Computed values

[r²SCAN+rVV10] copper chromium thiophosphate (P2_1/c): rms displacement along one axis at 298 K (Cu) = 0.153 Å, rms displacement along one axis at 298 K (Cr) = 0.088 Å, rms displacement along one axis at 298 K (P) = 0.088 Å, rms displacement along one axis at 298 K (S) = 0.101 Å
[r²SCAN] Ca3SiO (Pnma): mean phonon frequency (Ca) = 184 cm-1, mean phonon frequency (Si) = 197 cm-1, mean phonon frequency (O) = 354 cm-1
[HSE06 + spin-orbit coupling] SrBiO2(NO3) (Cm), electron transport: Seebeck coefficient at 300 K (doping 1e+18 per cm³) = -585 μV/K, Seebeck coefficient at 300 K (doping 1e+19 per cm³) = -388 μV/K, Seebeck coefficient at 300 K (doping 1e+20 per cm³) = -200 μV/K, Seebeck coefficient at 300 K (doping 1e+21 per cm³) = -72 μV/K
[r²SCAN+U] MnTi2GeO6 (R3), at 300 K: frequency below which heat is carried in 100 nm grains (50%) = 73 cm-1, frequency below which heat is carried in 100 nm grains (90%) = 292 cm-1
[HSE06 + spin-orbit coupling] CaAg2GeSe4 (I222), electron transport: Seebeck coefficient at 900 K (doping 1e+18 per cm³) = -341 μV/K, Seebeck coefficient at 900 K (doping 1e+19 per cm³) = -338 μV/K, Seebeck coefficient at 900 K (doping 1e+20 per cm³) = -176 μV/K, Seebeck coefficient at 900 K (doping 1e+21 per cm³) = -89 μV/K
[r²SCAN + spin-orbit coupling] Sr3Ta2O8 (C2/c), electron transport: Seebeck coefficient at 300 K (doping 1e+18 per cm³) = -677 μV/K, Seebeck coefficient at 300 K (doping 1e+19 per cm³) = -479 μV/K, Seebeck coefficient at 300 K (doping 1e+20 per cm³) = -284 μV/K, Seebeck coefficient at 300 K (doping 1e+21 per cm³) = -110 μV/K
[r²SCAN and r²SCAN+rVV10] Ba2Zr3S8 (C2/m): highest polar longitudinal frequency = 374 cm-1
[r²SCAN] Y6ZnSi2S14 (P3): static dielectric constant = 17.6
[r²SCAN] BaCuTe2O7 (Ama2), at 300 K: lattice thermal conductivity = 4.4 W/(m K), isotopically pure lattice thermal conductivity = 4.4 W/(m K), lattice thermal conductivity in 100 nm grains = 3.1 W/(m K), lattice thermal diffusivity = 1.9 mm²/s, isochoric heat capacity = 2.29 MJ/(m³ K), heat capacity weighted anharmonic linewidth percent of frequency = 2.0
[r²SCAN+rVV10 and r²SCAN] trigonal elemental selenium (P3_121) (remark: signs depend on the cell's orientation): piezoelectric stress coefficient (e11) = -0.51 C/m², piezoelectric stress coefficient (e14) = -0.06 C/m²
[r²SCAN] γ-calcium orthosilicate (Pnma), silicon 2p core state, reference: silicon, in space group 227: binding energy from the valence band top = 98.91 eV, binding energy shift = 0.12 eV, initial state part of the shift = -2.13 eV, screening part of the shift = 2.26 eV
[r²SCAN] Ba2LaRuO6 (C2/m): rms displacement at 298 K (Ba, a) = 0.098 Å, rms displacement at 298 K (Ba, b) = 0.103 Å, rms displacement at 298 K (Ba, c) = 0.096 Å, rms displacement at 298 K (La, a) = 0.072 Å, rms displacement at 298 K (La, b) = 0.070 Å, rms displacement at 298 K (La, c) = 0.068 Å